Q: What does r²SCAN + spin-orbit coupling give for free carriers (electrons) in CaAl2Ge2 in P-3m1, trigonal (remark: The undoped crystal's own electrons and holes change the coefficient by 10 μV/K or more up to 10²⁰ per cm³ at 300 K, up to 10²⁰ at 600 K and up to 10²⁰ at 900 K, and the second set's often at heavier doping and lower temperature too. Those values hang on the overlap, and on giving electrons and holes the same relaxation time. r2SCAN can close a real gap. HSE06 gives these bands no gap)?
A: The Seebeck coefficient at 900 K (doping 1e+18 per cm³) is -68 μV/K, the Seebeck coefficient at 900 K (doping 1e+19 per cm³) is -71 μV/K, the Seebeck coefficient at 900 K (doping 1e+20 per cm³) is -89 μV/K and the Seebeck coefficient at 900 K (doping 1e+21 per cm³) is -80 μV/K.

Task: estimate the HSE06 + spin-orbit coupling result for free carriers (electrons) in Ba(PF6)2 in P-4m2, tetragonal.
Answer: Seebeck coefficient at 900 K (doping 1e+18 per cm³) -576 μV/K, Seebeck coefficient at 900 K (doping 1e+19 per cm³) -379 μV/K and Seebeck coefficient at 900 K (doping 1e+20 per cm³) -190 μV/K

Task: estimate the HSE06 + spin-orbit coupling result for valence-band holes in NH4BeF3 in P2_1/c, monoclinic (remark: The holes are so heavy that they may hop rather than move in bands, which the calculation assumes).
Answer: Seebeck coefficient at 900 K (doping 1e+18 per cm³) 893 μV/K, Seebeck coefficient at 900 K (doping 1e+19 per cm³) 695 μV/K, Seebeck coefficient at 900 K (doping 1e+20 per cm³) 496 μV/K and Seebeck coefficient at 900 K (doping 1e+21 per cm³) 298 μV/K

Q: What does r²SCAN + spin-orbit coupling give for valence-band holes in CdZnSeS in P3m1, trigonal (remark: The undoped crystal's own electrons and holes change the coefficient by 10 μV/K or more up to 10¹⁸ per cm³ at 900 K, and the second set's often at heavier doping and lower temperature too. Those values hang on the gap, and on giving electrons and holes the same relaxation time. r2SCAN usually makes a gap too narrow. HSE06 gives these bands a gap of 1.53 eV)?
A: The Seebeck coefficient at 900 K (doping 1e+18 per cm³) is 639 μV/K, the Seebeck coefficient at 900 K (doping 1e+19 per cm³) is 460 μV/K, the Seebeck coefficient at 900 K (doping 1e+20 per cm³) is 273 μV/K and the Seebeck coefficient at 900 K (doping 1e+21 per cm³) is 127 μV/K.

Q: What does HSE06 give for free carriers (electrons) in Nd2O2(O2) in C2/m, monoclinic?
A: The Seebeck coefficient at 900 K (doping 1e+18 per cm³) is -700 μV/K, the Seebeck coefficient at 900 K (doping 1e+19 per cm³) is -502 μV/K, the Seebeck coefficient at 900 K (doping 1e+20 per cm³) is -308 μV/K and the Seebeck coefficient at 900 K (doping 1e+21 per cm³) is -144 μV/K.

Q: What does r²SCAN + spin-orbit coupling give for free carriers (electrons) in BaTaO2N in P4/mmm, tetragonal (remark: The undoped crystal's own electrons and holes change the coefficient by 10 μV/K or more up to 10¹⁹ per cm³ at 900 K, and the second set's often at heavier doping and lower temperature too. Those values hang on the gap, and on giving electrons and holes the same relaxation time. r2SCAN usually makes a gap too narrow. HSE06 gives these bands a gap of 1.43 eV)?
A: The Seebeck coefficient at 900 K (doping 1e+18 per cm³) is -177 μV/K, the Seebeck coefficient at 900 K (doping 1e+19 per cm³) is -408 μV/K, the Seebeck coefficient at 900 K (doping 1e+20 per cm³) is -251 μV/K and the Seebeck coefficient at 900 K (doping 1e+21 per cm³) is -111 μV/K.

Task: estimate the HSE06 + spin-orbit coupling result for free carriers (electrons) in Zn2Mo3O8 in P6_3mc, hexagonal (remark: The electrons are so heavy that they may hop rather than move in bands, which the calculation assumes).
Answer: Seebeck coefficient at 900 K (doping 1e+18 per cm³) -849 μV/K, Seebeck coefficient at 900 K (doping 1e+19 per cm³) -650 μV/K, Seebeck coefficient at 900 K (doping 1e+20 per cm³) -452 μV/K and Seebeck coefficient at 900 K (doping 1e+21 per cm³) -252 μV/K

Q: What does HSE06 + spin-orbit coupling give for free carriers (electrons) in Ag2Al2Te3S in C2, monoclinic?
A: The Seebeck coefficient at 900 K (doping 1e+18 per cm³) is -429 μV/K, the Seebeck coefficient at 900 K (doping 1e+19 per cm³) is -239 μV/K and the Seebeck coefficient at 900 K (doping 1e+20 per cm³) is -102 μV/K.